Simulation summary

clean Si(001)-(2×1) surface, reaction PH3(g) → PH2* + H* (dissociative adsorption) at the two atoms of one dimer (bare Ge and bare Ge), 2.36 nm² cell | RPBE//r2SCAN+rVV10 (remark: r2SCAN+rVV10 missed its lab check on barriers; the adsorbed state is at another site) | E_a from the adsorbed state: 1.10 eV